Sc4RuZn (space group No. 123), neutral antisite Zn on the Ru sublattice (Zn_Ru), 24-atom supercell by DFT (r2SCAN) → mean outward relaxation of the nearest neighbours around the defect 0.050 Å, maximum host-atom displacement 0.050 Å
Ta2NbGa2 (space group P4/mbm), (100) surface, 3.4 Å film by hybrid DFT (HSE06) → E_vac − EF 4.5 eV